Simulation summary

We ran rev-vdW-DF2 on Ag_3/m-HfO$_{2}$($\bar{1}$11) with 2.3 terminal OH/nm² and 2.3 bridging OH/nm² (unreacted with the surface) (remark: the same calculation in r2SCAN+rVV10 missed its lab check) and found that its energy of the heaped or upright form less the flat-lying form is 0.20 eV.

We ran DD-PBE0 on HSE06 geometries on Sc on Ga's site next to interstitial N in wurtzite GaN [P63mc] (charge +2, spin 1/2, about Cs symmetry, nucleus: Sc with 6 N at 2.02 to 2.40 Å, part of the defect, 2.36 Å from the atom with the most spin) and found that its net spin on the atom (in its Voronoi cell) is 0.023 electrons.

We ran r2SCAN+rVV10 on the etch step H(g) → H (on the site's neighbour N), with none of the surface's bonds parted (the first reaction of H• near the Si-N back bond (to *NH) of (*N)2(*NH)SiF) on amorphous Si3N4 with 4.3 F and 4.3 NH per nm² (near the site: one N that starts bonded to H at 1.01, Si at 1.69 and Si at 1.71 Å, 1.16 nm² cell) (remark: its edge-sharing tetrahedra may be unusually reactive; one patch of a glass that a learned potential made; one site of one small amorphous model; the surface is metastable, as it has a lower form) and found that its length of the new N-H bond in the product is 1.02 Å.

We ran optB88-vdW//rev-vdW-DF2 on the reaction AlH2(dmap)* → AlH2* + dmap* on Al-terminated NiAl(100) (dmap: 1-dimethylamino-2-propoxide) (remark: the same calculation in rev-vdW-DF2 missed its lab check; only an estimate, as no saddle converged) and found that its activation barrier from the adsorbed reactant is 1.65 eV and its energy of the transition state relative to the gas-phase reactant is -1.64 eV.

When a Zn atom (bonded to 4 O; 3.94 Å from the defect) at an O vacancy (charge +2; the missing O was bonded to 1 In, 1 Ga and 1 Zn; nearest metals Ga at 1.9 Å, Zn at 2.1 Å, In at 3.0 Å, In at 3.1 Å and In at 3.4 Å) in amorphous InGaZnO_x (In/Ga/Zn molar ratio 1/2/1) is calculated with r2SCAN (remark: not checked against measurements; a learned potential made the glass; the structure isn't a minimum in HSE06; includes a lasting rearrangement of the glass; without the cell's charged background, about 0.2 eV higher per unit of positive charge; with the core hole its sign may differ), the initial-state Zn 1s binding-energy shift (relative to its element's mean in the defect-free film) is 0.30 eV and the initial-state Zn 1s binding-energy shift (relative to the same atom without the defect) is -0.03 eV.

When P on Si's site near the interface of SiO2 on Si(001) (model 3) (1.5 Å into the amorphous SiO2 from interface 2, at a site bonded to 4 O) is calculated with TASK (remark: one site in one model; shallow levels aren't counted), the stable charge across the gap of Si is 1 e.

We ran harmonic transition-state theory on RPBE//rev-vdW-DF2 on the reaction chd* → cyclo[CH2CHCHCHCHCH]* + H* on Mo(110) precovered with 2.3 acac per nm² (1.75 nm² cell, acac: acetylacetonate, chd: 1,3-cyclohexadiene) (remark: the layer has a lower arrangement that the search missed; any barrier to entering the layer is left out; may be too fast, as any rise to the separated fragments isn't counted) and found that its log10 of the reaction probability per collision from the gas (300 °C, if the layer doesn't block it) is -15.5.

When O diffusion in bulk Ir is calculated with r2SCAN (remark: this method missed its lab check), the activation energy including any defect formation is 2.86 eV.

We ran PBEsol on the band of the Si-O stretch of OH bonded to Ga and Si (mixed with the Si-O stretch of OH bonded to Hf and Si; one mode per cell) at the reacting site after the step Ga-O-H* + HfCl4 → Ga-O-HfCl3* + HCl (earlier: GaMe3 binds at O-H and loses Me as CH4, then H2O replaces the grafted group's Me with OH, releasing CH4 (twice)) on α-cristobalite SiO2(101) with 4.9 single silanols per nm² (1.6 nm² cell) (remark: another conformer than in r2SCAN+rVV10; the product may have lower forms) and found that its mean length of the stretching bonds is 1.683 Å.

When a surface Ta atom (bonded to H and 10 Ta, and to C of the adsorbate; 0.1 Å above the adsorbate-free surface's top heavy atom) beside intact adsorbed SiMe3(NHSiMe3) on clean Ta(110) (coverage 0.81 per nm²) is calculated with r2SCAN ΔSCF on r2SCAN+rVV10 geometries (remark: its lab check passed, but had no case like this), the core-level Ta 4f7/2 binding energy (from the Fermi level, calibrated to one measured line) is 22.04 eV, the core-level Ta 4f7/2 binding-energy shift (relative to the substrate's own line) is 0.47 eV, the initial-state part of the Ta 4f7/2 shift (relative to the substrate's own line) is 0.62 eV and the final-state (screening) part of the Ta 4f7/2 shift (relative to the substrate's own line) is -0.15 eV.

When a Zn atom (bonded to 4 O; 3.92 Å from the defect) at an O vacancy holding one H (charge +1; as H on metal; the missing O was bonded to 4 Zn; nearest metals Zn at 1.9 Å, Zn at 1.9 Å, Zn at 2.0 Å, Zn at 2.5 Å and Zn at 3.5 Å) in amorphous InZnO_x (In/Zn = 1/2) is calculated with LAK on r2SCAN geometries (remark: such values missed their lab check; a learned potential made the glass), the quadrupole coupling C_Q of ⁶⁷Zn is 16.5 MHz.

We ran r2SCAN on rescaled PBEsol geometries on an isolated 0.68 nm thick (111) slab of Pt [No. 225] (3 atomic layers, with 7.5 H atoms/nm² adsorbed in an ordered layer on the top face, 300 K, current along [10-1]) (remark: not checked against measurements) and found that its ballistic conductance per width (Fermi level shifted by -0.2 eV) is 12.6 G₀/nm, its ballistic conductance per width (Fermi level shifted by -0.1 eV) is 12.8 G₀/nm, its ballistic conductance per width (Fermi level shifted by +0.1 eV) is 12.5 G₀/nm and its ballistic conductance per width (Fermi level shifted by +0.2 eV) is 11.7 G₀/nm.

When the aqueous-phase reaction of [Fe(H$_{3}$SiO$_{4}$)(H$_{2}$O)$_{5}$]⁺ with H$_{3}$SiO$_{4}$⁻ giving [Fe(H$_{3}$SiO$_{4}$)$_{2}$(H$_{2}$O)$_{4}$] + H$_{2}$O (ligand, in any protonation state: silicate) is calculated with PBE0-D3(BJ)/SMD//B3LYP-D4 with 12 explicit outer waters (remark: the same calculation in ωB97M-V/SMD missed its lab check; the method's mean absolute error on like measurements is 3.3 log units), the log10 of the binding constant at 25 °C is 4.4.

We ran RPBE on r2SCAN geometries on Mo diffusing by the vacancy mechanism in Ni1 Si2 [No. 225] (on Ni's site, paired with a vacancy of Ni) (remark: not checked against measurements) and found that its solute-vacancy binding energy (positive if they attract) is 0.17 eV.

When an O atom (in CH3O3S; bonded to S; accepting an H bond from O; one of 2 alike) of the adsorbed product of the step OH* + MeSO3H → O3SMe* + H2O on (010)-oriented β-Ga$_{2}$O$_{3}$ with a hydroxylated surface (terminal OH: 5.8 × 10¹⁴ cm⁻², bridging OH: 5.8 × 10¹⁴ cm⁻²) (coverage 0.73 per nm²) is calculated with r2SCAN ΔSCF on r2SCAN+rVV10 geometries (remark: not checked against measurements; the product may have lower forms), the core-level O 1s binding-energy shift (relative to O bonded to S in gaseous MeSO3H) is -1.50 eV, the initial-state part of the O 1s shift (relative to O bonded to S in gaseous MeSO3H) is -0.22 eV and the final-state (screening) part of the O 1s shift (relative to O bonded to S in gaseous MeSO3H) is -1.28 eV.

When a surface Zn atom (bonded to 4 O; 2.6 Å below the adsorbate-free surface's top heavy atom) beside the adsorbed product of the step O-H* + O-ZrCl3* → (O)2ZrCl2* + HCl (earlier: ZrCl4 binds at O-H and loses Cl as HCl) on a-InGaZnO$_{4}$ functionalized with OH at 6.9 groups/nm² (coverage 0.86 per nm²) is calculated with r2SCAN+rVV10 (remark: one small patch, and a learned potential made the glass; the surface is metastable, as it has a lower form; the product may have lower forms), the shortest bond length Zn-O is 1.89 Å and the longest bond length Zn-O is 2.03 Å.

When the etch step (*Si)(*SiH)SiBr2 + HBr(g) → (*SiH)SiBr3 + *SiH (HBr breaking the Si-Si back bond; once the site has reacted with 1 HBr) on Si(110) surface with each topmost Si atom bonded to one H atom (1.25 nm² cell) is calculated with HSE06-D3(BJ)//r2SCAN+rVV10 (remark: not checked against measurements), the adsorption energy before reaction (negative if bound) is -0.31 eV and the reaction energy (from the separated reactants to the product) is -1.98 eV.

We ran HSE06-D3(BJ) on r2SCAN+rVV10 geometries on one Br atom on free-standing monolayer h-BN, four-atom hole around one B (that B and its three neighbours removed) (at the transition state for passing through) (remark: bonds of the sheet break open) and found that its net spin moment is 1 μB and its calculated gap between the filled and empty levels at Γ (in a periodic sheet of 68 atoms) is 0.79 eV.

When gaseous ZnF (name: zinc monofluoride) is calculated with binary-encounter-Bethe (BEB) theory on G0W0 levels//ωB97X-D3(BJ) (remark: not checked against measurements), the total electron-impact ionization cross section at 10 eV is 0.0538 Å², the total electron-impact ionization cross section at 12 eV is 0.224 Å², the total electron-impact ionization cross section at 15 eV is 0.624 Å², the total electron-impact ionization cross section at 20 eV is 1.43 Å², the total electron-impact ionization cross section at 30 eV is 2.70 Å² and the total electron-impact ionization cross section at 50 eV is 3.92 Å².

We ran RPBE on an individual Zr adatom at the Ru(0001) B-step with triangular microfacets and found that its energy at the step's foot relative to the terrace is -0.589 eV.

We ran r2SCAN-D4//ωB97X-D3(BJ) on the reaction in which gaseous HfF$_{4}$ and Al(N(CH$_{3}$)$_{2}$)3 swap ligands to produce gaseous Hf(N(CH$_{3}$)$_{2}$)F$_{3}$ and Al(N(CH$_{3}$)$_{2}$)2F (remark: not checked against measurements) and found that its reaction enthalpy at 298 K is -0.5 kJ/mol.

When a Ga atom (bonded to 4 O; 3.17 Å from the defect) at interstitial H (charge +1; as a hydroxyl; nearest metals Ga at 2.4 Å, Zn at 2.6 Å, Zn at 2.9 Å, Ga at 3.2 Å and Zn at 3.2 Å) in amorphous GaZnO_x (Ga/Zn = 1/1) is calculated with r2SCAN (remark: such values missed their lab check; a learned potential made the glass; includes a lasting rearrangement of the glass), the quadrupole coupling C_Q of ⁷¹Ga is -14.7 MHz and the field-gradient asymmetry η is 0.70.

When a F dopant on an O site paired with a N dopant on an O site (F$_\text{O}$–N$_\text{O}$) in cubic Sc$_{2}$O$_{3}$ [No. 206] (charge -1, C1 symmetry, local vibrational mode: the only one, mainly a stretch of Sc-N) is calculated with r2SCAN (remark: its lab check passed, but had no case like this; may lie within the host's longitudinal optical band), the harmonic wavenumber is 737 cm-1 and the harmonic wavenumber (¹⁵N in place of ¹⁴N at the defect's N) is 723 cm-1.

We ran B3LYP-D4/C-PCM with no outer waters on the neutral complex [Ti(NH$_{3}$)(OH)$_{4}$(H$_{2}$O)] in water (distorted octahedral, singlet) and found that its O-H bond length of the most positive H is 0.970 Å, its zero-point energy is 294.8 kJ/mol and its coordination number of Ti is 6.